r2SCAN+rVV10 predicts that bis(ethylcyclopentadienyl)ruthenium adsorbed on W(110) + (2×1)-O(3-fold hollow) at θ = 1/2 (1.13 nm² periodic slab model) (remark: not checked against measurements) has an adsorption energy for molecular (undissociated) adsorption, negative if favourable of -1.05 eV.
optB88-vdW//r2SCAN+rVV10 predicts that bis(ethylcyclopentadienyl)ruthenium adsorbed on a full inhibitor layer of 3-hexyne (bound by hexyne + H* → C6H11*; 2.8 per nm²), less one molecule per cell, on wurtzite-type CoO(0001) surface with a bridging OH coverage of 5.7 nm⁻² (model of the native oxide of Co) (1.40 nm² periodic slab model) (remark: not checked against measurements; this method nearly closes the oxide's gap) has an adsorption energy for molecular (undissociated) adsorption, negative if favourable of -1.17 eV.
r2SCAN+rVV10 gives HfCl4 adsorbed on a full inhibitor layer of (dimethylamino)trimethylsilane (bound by SiMe3(NMe2) → SiMe3(NMe2)*; 0.9 per nm²) on amorphous Al2O3 with 7.2 F per nm² (1.11 nm² cell) (remark: not checked against measurements; includes a rearrangement of the surface; one patch of a glass that a learned potential made; the slab has a lower form) an adsorption energy for molecular (undissociated) adsorption, negative if favourable of -1.43 eV.
optB88-vdW//r2SCAN+rVV10 predicts that Mo(CO)6 adsorbed on a full inhibitor layer of 1,2,4-triazole (bound by triazole → C2H2N3* + ½ H2; 5.6 per nm²), less one molecule per cell, on clean TiN(100) surface (1.78 nm² periodic slab model) (remark: not checked against measurements) has an adsorption energy for molecular (undissociated) adsorption, negative if favourable of -0.98 eV.
ωB97M-V//r2SCAN+rVV10 gives bis(N,N'-diisopropylacetamidinato)manganese adsorbed on a full inhibitor layer of (dimethylamino)trimethylsilane (bound by SiMe3(NMe2) + H* → SiC3H9* + C2H7N; 2.8 per nm²), less one molecule per cell, on OH-terminated amorphous SiO2 (4.1 OH nm⁻²) (1.45 nm² periodic slab model) (remark: not checked against measurements; crowded by its periodic images; one patch of a glass that a learned potential made; the slab has a lower form) an adsorption energy for molecular (undissociated) adsorption, negative if favourable of -1.04 eV.
r2SCAN+rVV10 predicts that tricarbonyl(trimethylenemethane)ruthenium adsorbed on a full inhibitor layer of pinacolborane (bound by HBpin → BC6H12O2* + ½ H2; 2.5 per nm²), less one molecule per cell, on bare Ru(0001) (1.57 nm² cell) (remark: not checked against measurements) has an adsorption energy for molecular (undissociated) adsorption, negative if favourable of -4.09 eV.
rev-vdW-DF2//r2SCAN+rVV10 gives H2O adsorbed on a full inhibitor layer of ethanol (bound by EtOH → C2H5O* + H*; 5.1 per nm²) on clean (001) surface of C54-type TiSi2 (1.57 nm² periodic slab model) (remark: r2SCAN+rVV10 missed its lab check on layers' densities and losses; the reference surface relaxed to a lower form; the slab has a lower form) an adsorption energy for molecular (undissociated) adsorption, negative if favourable of -0.38 eV.
optB88-vdW//r2SCAN+rVV10 gives trichloro(cyclopentadienyl)hafnium adsorbed on a full inhibitor layer of butanethiol (bound by BuSH + OH* → C4H9S* + H2O; 3.3 per nm²) on OH-terminated amorphous HfO2 (6.7 OH nm⁻²) (1.19 nm² periodic slab model) (remark: not checked against measurements; includes a rearrangement of the surface; one patch of a glass that a learned potential made) an adsorption energy for molecular (undissociated) adsorption, negative if favourable of -1.45 eV.
r2SCAN+rVV10 gives H2 adsorbed on a full inhibitor layer of N,N-dimethylaniline (bound by PhNMe2 → C8H10N* + ½ H2; 2.0 per nm²) on bare Mo(110) slab (1.54 nm² periodic slab model) (remark: this method missed its lab check on layers' densities and losses) an adsorption energy for molecular (undissociated) adsorption, negative if favourable of -0.06 eV.
optB88-vdW//r2SCAN+rVV10 gives tetrakis(dimethylamido)hafnium adsorbed on a full inhibitor layer of 3-hexyne (bound by hexyne + H* → C6H11*; 2.7 per nm²) on OH-terminated a-WO3 (4.1 OH/nm²) as a model for tungsten native oxide (1.46 nm² periodic slab model) (remark: not checked against measurements; a structure isn't fully relaxed; one patch of a glass that a learned potential made) an adsorption energy for molecular (undissociated) adsorption, negative if favourable of -0.96 eV.
r2SCAN+rVV10 predicts that H2 adsorbed on Si(100)-(2×1), with one H on each dimer atom, carrying the product of Si-H* + Ru(tmm)(CO)3 → Si-Ru(CO)3(tmm·H)* (1.18 nm² periodic slab model) (remark: not checked against measurements; the precursor's own reaction is doubtful) has an adsorption energy for molecular (undissociated) adsorption, negative if favourable of -0.04 eV.
rev-vdW-DF2//r2SCAN+rVV10 gives tricarbonyl(trimethylenemethane)ruthenium adsorbed on a full inhibitor layer of isopropanol (bound by iPrOH → C3H7O* + ½ H2; 3.4 per nm²), less one molecule per cell, on bare Cu(111) slab (1.48 nm² periodic slab model) (remark: not checked against measurements; it binds more strongly between the inhibitors; the inhibitors move aside, over an unknown barrier) an adsorption energy for molecular (undissociated) adsorption, negative if favourable of 0.17 eV.
rev-vdW-DF2//r2SCAN+rVV10 predicts that (1-ethyl-1,4-cyclohexadiene)(ethylbenzene)ruthenium adsorbed on amorphous MoO3 with an OH density of 4.1 nm⁻², as a model of native Mo oxide (1.46 nm² periodic slab model) (remark: not checked against measurements; one patch of a glass that a learned potential made) has an adsorption energy for molecular (undissociated) adsorption, negative if favourable of -1.85 eV.
optB88-vdW//r2SCAN+rVV10 gives Si2H6 adsorbed on H-capped germanium (100)-(2×1) surface, one H on each atom of the dimers (1.28 nm² periodic slab model) (remark: not checked against measurements) an adsorption energy for molecular (undissociated) adsorption, negative if favourable of -0.46 eV.
r2SCAN+rVV10 gives Si3H8 adsorbed on bare Si0.5Ge0.5(100), with buckled dimers (p(2×2)) (1.22 nm² cell) (remark: not checked against measurements; one random arrangement of the alloy) an adsorption energy for molecular (undissociated) adsorption, negative if favourable of -0.77 eV.
optB88-vdW//r2SCAN+rVV10 predicts that H2 adsorbed on hydroxylated monoclinic ZrO2(-111), with 4.5 bridging OH per nm², carrying the product of Mo(C6H6)2 → Mo(C6H6)* + C6H6 (1.33 nm² periodic slab model) (remark: not checked against measurements; the precursor's own reaction is doubtful) has an adsorption energy for molecular (undissociated) adsorption, negative if favourable of -0.13 eV.
rev-vdW-DF2//r2SCAN+rVV10 predicts that H2 adsorbed on amorphous Si3N4 with 4.3 NH2 and 4.3 NH per nm², carrying the product of N-H* + Ru(acac)2(CO)2 → N-Ru(acac)(CO)2* + Hacac (2.33 nm² periodic slab model) (remark: not checked against measurements; one patch of a glass that a learned potential made; the precursor's own reaction is doubtful; the slab has a lower form) has an adsorption energy for molecular (undissociated) adsorption, negative if favourable of -0.32 eV.
optB88-vdW//r2SCAN+rVV10 predicts that tricarbonyl(2,3-dimethylbutadiene)ruthenium adsorbed on clean TiC(100) surface (1.21 nm² periodic slab model) (remark: not checked against measurements) has an adsorption energy for molecular (undissociated) adsorption, negative if favourable of -1.82 eV.